- MoPt2SiGe2 (Pmc21, orthorhombic), (010) face, 9.3 Å thick film: HSE06 hybrid DFT (remark: doubtful: it includes the strain energy of another functional's geometry) surface energy 2.67 J/m²
- Ca4Mg (P-421c, tetragonal), (110) face, 5.0 Å thick film: PET-OMat-S (machine-learned potential) surface energy 0.41 J/m²
- MoRhCo2 (P3m1), (11-20) surface, 6.6 Å film: SOGGA (remark: doubtful: it includes the strain energy of another functional's geometry) surface energy 2.85 J/m²
- ZrPt7Si2 (I4/mmm, tetragonal), (100) face, 7.9 Å thick film: DFT (PBEsol) surface energy 2.16 J/m²
- Ti2Bi (I4/mmm, tetragonal), (100) face, 10.2 Å thick film: HSE06 hybrid DFT (remark: doubtful: it includes the strain energy of another functional's geometry) surface energy 1.45 J/m²
- Ca3PdCu (P21/m, monoclinic), (010) face, 6.3 Å thick film: r²SCAN+SOC (remark: doubtful: it includes the strain energy of another functional's geometry) surface energy 0.73 J/m²
- Pd5Ni (P4/mmm, tetragonal), (110) face, 7.7 Å thick film: EAM (force field) surface energy 1.63 J/m²
- TaSn2 (Fddd, orthorhombic), (010) face, 4.9 Å thick film: HSE06 hybrid DFT (remark: doubtful: it includes the strain energy of another functional's geometry) surface energy 1.22 J/m²
- CaLa4Y (P4/mmm, tetragonal), (101) face, 10.7 Å thick film: PET-MAD-S 1.6 (machine-learned potential) surface energy 0.78 J/m²
- Ta4Ga2N (Pbam), (010) surface, 14.7 Å film: SevenNet-l3i5 (machine-learned potential) surface energy 2.33 J/m²
- Cs2SnBrI3 (Immm), (100) surface, 8.6 Å film: r²SCAN+D3(BJ) (remark: doubtful: the k-mesh, or the interpolation on it, may be too coarse) surface energy 0.16 J/m²
- TaV2Ge6 (C222, orthorhombic), (001) face, 13.2 Å thick film: DFT (PBEsol) surface energy 1.78 J/m²
- Nb2W6Mo3 (C2/m, monoclinic), (100) face, 14.2 Å thick film: r2SCAN meta-GGA surface energy 3.65 J/m²
- TiVCrMn (P4mm), (110) surface, 4.1 Å film: r2SCAN meta-GGA (remark: doubtful: the cells may be in different spin or electronic states, so their differences needn't come from the stated change) surface energy 2.82 J/m²
- Y2RuNi (P4/mmm, tetragonal), (110) face, 9.5 Å thick film: HSE06 hybrid DFT (remark: doubtful: it includes the strain energy of another functional's geometry) surface energy 1.56 J/m²
- Zr4AlC2Sb (P-6m2), (11-20) surface, 8.3 Å film: r2SCAN meta-GGA surface energy 1.76 J/m²
- TiZn3 (P63/mmc), (0001) surface, 4.3 Å film: r2SCAN meta-GGA surface energy 1.39 J/m²
- MgHf2S4 (C2/m, monoclinic), (001) face, 11.0 Å thick film: PET-OMat-S (machine-learned potential) surface energy 1.55 J/m²
- Hf2ZnIn (P4/mmm, tetragonal), (110) face, 6.4 Å thick film: DFT-LDA surface energy 1.76 J/m²
- La2Pt3PdSn2 (P3m1, trigonal), (11-20) face, 11.5 Å thick film: HSE06 hybrid DFT (remark: doubtful: it includes the strain energy of another functional's geometry) surface energy 1.14 J/m²
- AcZnPO (P4/nmm, tetragonal), (100) face, 18.3 Å thick film: HISS (remark: doubtful: it includes the strain energy of another functional's geometry) surface energy 0.94 J/m²
- AlNbCN (P3m1, trigonal), (11-20) face, 8.1 Å thick film: PET-MAD-S 1.6 (machine-learned potential) surface energy 1.85 J/m²
- Au5Ag4In2 (Pbam, orthorhombic), (010) face, 9.3 Å thick film: HSE06 hybrid DFT (remark: doubtful: it includes the strain energy of another functional's geometry) surface energy 0.75 J/m²
- HfTi6Sn4 (R-3m, rhombohedral), (10-11) face, 14.3 Å thick film: r2SCAN meta-GGA surface energy 1.70 J/m²
- perovskite BiInO3 (Pna21, orthorhombic), (100) face, 6.0 Å thick film: PBEsol+D3 (remark: doubtful: it includes the strain energy of another functional's geometry) surface energy 1.16 J/m²
- LaZnNiGe2 (I-4m2, tetragonal), (100) face, 8.3 Å thick film: DFT-LDA (remark: doubtful: it includes the strain energy of another functional's geometry) surface energy 1.46 J/m²
- TaRh2 (I41/amd), (001) surface, 6.0 Å film: PET-OMat-S (machine-learned potential) surface energy 2.66 J/m²
- Ba2TlPCl2 (P-6m2), (11-20) surface, 8.9 Å film: DFT (PBEsol) surface energy 0.39 J/m²
- Ti2TaRh3 (P4/mmm, tetragonal), (110) face, 4.1 Å thick film: MACE-MPA-0 (machine-learned potential) surface energy 2.08 J/m²
- Ga3Al2N2P3 (I-4m2), (100) surface, 5.4 Å film: r2SCAN meta-GGA (remark: doubtful: the cells may differ in a second way, such as a distortion that only some of them made, so their differences needn't come from the stated change) surface energy 1.07 J/m²
- Y2Pt3Cu (P63/mmc, hexagonal), (10-10) face, 4.7 Å thick film: BEEF-vdW (remark: doubtful: it includes the strain energy of another functional's geometry) surface energy 1.43 J/m²
- Co4Pt5Cu (P4/mmm), (110) surface, 7.6 Å film: HSE06 hybrid DFT (remark: doubtful: it includes the strain energy of another functional's geometry) surface energy 1.77 J/m²